[DFT-PBEsol] Fe3Pt4Cu in No. 123, Mn-for-Fe substitution (site 2 of 2), x_Mn = 8.33%: electronic density of states near the Fermi level (within about 0.4 eV) = 0.830 states/eV per atom, spin polarization ratio near the Fermi energy = -17.85 %, net spin magnetization integrated over the cell = 40.21 μB, maximum local spin moment = 3.146 μB
[DFT-r2SCAN] HfZrTi3N5 in No. 107, neutral Ti vacancy defect (site 1 of 3), 50-atom supercell: electronic density of states near the Fermi level (within about 0.4 eV) = 0.369 states/eV per atom
[DFT-HSE06] hexagonal W2N3, O-for-N substitution (3-fold site), on 1 of 24 sublattice sites: electronic density of states near the Fermi level (within about 0.4 eV) = 0.245 states/eV per atom
[DFT-PBEsol] CuGaTe2 in No. 156, I-for-Te substitution (next to 3 Cu and 1 Ga), on 1 of 18 sublattice sites (remark: doubtful: the average over energy may be far from the value at the Fermi level itself, and can even change the other way): electronic density of states near the Fermi level (within about 0.4 eV) = 0.257 states/eV per atom
[DFT-HSE06] Hf4C2SbTe in P-6m2, Mo substituting for Sb, 1 in 4: electronic density of states near the Fermi level (within about 0.4 eV) = 0.251 states/eV per atom
[mBEEF] CaPtAs in No. 109, Si-for-As substitution (site 1 of 3), x_Si = 16.7%: electronic density of states near the Fermi level (within about 0.4 eV) = 0.403 states/eV per atom
[BEEF-vdW] Sn3Te4 in No. 166, Bi-for-Sn substitution (site 2 of 2), on 1 of 12 sublattice sites: electronic density of states near the Fermi level (within about 0.4 eV) = 0.499 states/eV per atom
[DFT-PBEsol] Mg14ZnGa in No. 187, neutral Mg vacancy defect (next to 10 Mg and 2 Zn), 48-atom supercell (remark: doubtful): electronic density of states near the Fermi level (within about 0.4 eV) = 0.365 states/eV per atom
[DFT-PBEsol] PtAu5Cu6 in No. 71, neutral Cu vacancy defect (next to 6 Au, 4 Cu and 2 Pt), 36-atom supercell: electronic density of states near the Fermi level (within about 0.4 eV) = 0.272 states/eV per atom
[DFT-r2SCAN] SrIr4Zn8 in No. 12, neutral N interstitial defect, 26-atom supercell: electronic density of states near the Fermi level (within about 0.4 eV) = 0.387 states/eV per atom
[DFT (LDA)] ScTiCu4Al2 in No. 141: electronic density of states near the Fermi level (within about 0.4 eV) = 0.320 states/eV per atom
[DFT (LDA)] Zr2PdAl3 in No. 166, Ti-for-Zr substitution, on 1 of 8 sublattice sites: electronic density of states near the Fermi level (within about 0.4 eV) = 0.880 states/eV per atom
[rev-vdW-DF2] Hf3Zr2Ge3 in No. 193, As-for-Ge substitution, on 1 of 12 sublattice sites: electronic density of states near the Fermi level (within about 0.4 eV) = 0.525 states/eV per atom
[DFT (LDA)] LiMnAs in P4/nmm, neutral As vacancy, 24-atom cell: electronic density of states near the Fermi level (within about 0.4 eV) = 0.395 states/eV per atom, maximum local spin moment = 3.333 μB
[HISS] Ca3Ag2Al7 in No. 166: electronic density of states near the Fermi level (within about 0.4 eV) = 0.308 states/eV per atom
[DFT-PBEsol] K2HfTaO6 in No. 225: electronic density of states near the Fermi level (within about 0.4 eV) = 0.494 states/eV per atom
[DFT-PBEsol] Sr4SbTe3 in No. 221, neutral Sr vacancy defect (next to 6 Te), 32-atom supercell: electronic density of states near the Fermi level (within about 0.4 eV) = 0.836 states/eV per atom
[OFR2] HfZrIr6 in P4/mmm, W substituting for Zr, 1 in 4: electronic density of states near the Fermi level (within about 0.4 eV) = 0.649 states/eV per atom
[r2SCAN+SOC] Pt9In2Bi in P4/mmm, Sn substituting for Bi, 1 in 4: electronic density of states near the Fermi level (within about 0.4 eV) = 0.465 states/eV per atom
[DFT-r2SCAN] VRh3 in No. 194: electronic density of states near the Fermi level (within about 0.4 eV) = 0.712 states/eV per atom
[WC] NbCo3Al2 in P4/mmm: electronic density of states near the Fermi level (within about 0.4 eV) = 0.624 states/eV per atom
[rev-vdW-DF2] NbSn2PtS8 in P2/m: electronic density of states near the Fermi level (within about 0.4 eV) = 0.292 states/eV per atom
[DFT (LDA)] Ba2Au4Ga3Sb in No. 115, Sn-for-Sb substitution, on 1 of 4 sublattice sites: electronic density of states near the Fermi level (within about 0.4 eV) = 0.488 states/eV per atom
[DFT-HSE06] Nb3B4 in C2/m, Ta substituting for Nb (7-fold site), 1 in 15: electronic density of states near the Fermi level (within about 0.4 eV) = 0.248 states/eV per atom